Computed values

Calculations on Zr5Pb3As in P63/mcm with HSE06 hybrid DFT yield a density of states within about 0.4 eV of the Fermi energy of 0.402 states/eV per atom.
With mBEEF, we obtain for Sr4YSe5 in I4/m a density of states within about 0.4 eV of the Fermi energy of 0.278 states/eV per atom.
With r2SCAN meta-GGA, we obtain for an Ag(Fe) center in CsCl-type iron monosilicide (3.7% Ag) (remark: doubtful) a density of states within about 0.4 eV of the Fermi energy of 0.456 states/eV per atom.
Calculations on Ta2W2MoN5 in P-6m2 with DFT (PBEsol) yield a density of states within about 0.4 eV of the Fermi energy of 0.371 states/eV per atom.
With r2SCAN meta-GGA, we obtain for an O(i)^{×} center in Zr5Ti3N4 in Pmm2 (36-atom cell) a density of states within about 0.4 eV of the Fermi energy of 0.472 states/eV per atom.
Calculations on Ag substituting for Ni in RuPt2NiAl4 in I4/mmm (1 in 4) with DFT (PBEsol) yield a density of states within about 0.4 eV of the Fermi energy of 0.333 states/eV per atom.
With DFT (PBEsol), we obtain for an Al(Fe) center (site 1 of 4) in ScTi3Fe8 in R3m (1 in 24) (remark: doubtful) a density of states within about 0.4 eV of the Fermi energy of 1.036 states/eV per atom, a spin polarization around the Fermi energy of -6.80 %, a net magnetic moment of the simulation cell (spin only) of 27.81 μB and a largest atomic spin magnetic moment of 1.726 μB.
Calculations on a Va(Au)^{×} center (8-fold site) in Sr2Au3Ga4Bi in P-4m2 (30-atom cell) with optB88-vdW yield a density of states within about 0.4 eV of the Fermi energy of 0.370 states/eV per atom.
With HSE12s, we obtain for La6Sc3Pd2Ir10Sb9 in P2 (far pair) a density of states within about 0.4 eV of the Fermi energy of 0.444 states/eV per atom.
With r2SCAN-L, we obtain for a Hf(Rh)^{×} center in Hf2RhNiCu2Al2 in P-4m2 (32-atom cell) a density of states within about 0.4 eV of the Fermi energy of 0.579 states/eV per atom.
With HSEsol, we obtain for RuNi3Si8 in Fmmm a density of states within about 0.4 eV of the Fermi energy of 0.173 states/eV per atom.
With HSE06 hybrid DFT, we obtain for a Ga(Si) center (next to 4 C) in disilicon carbide in I-4m2 (1 in 20) a density of states within about 0.4 eV of the Fermi energy of 0.116 states/eV per atom.
Calculations on a neutral Mo-on-Mg antisite in MgZr2Mo in P4/mmm (32-atom cell) with r2SCAN+SOC yield a density of states within about 0.4 eV of the Fermi energy of 0.936 states/eV per atom.
Calculations on Sr2Au3Sn4Ge in P-4m2 with r2SCAN meta-GGA yield a density of states within about 0.4 eV of the Fermi energy of 0.324 states/eV per atom.
With HSE06 hybrid DFT, we obtain for a Bi(Ge) center in Sc4Rh7Ge6 in Im-3m (8.33% Bi) a density of states within about 0.4 eV of the Fermi energy of 0.316 states/eV per atom.
Calculations on a neutral Ru-on-Pt antisite in La8RuIrPt2 in P2/m (24-atom cell) with DFT (PBEsol) yield a density of states within about 0.4 eV of the Fermi energy of 0.946 states/eV per atom.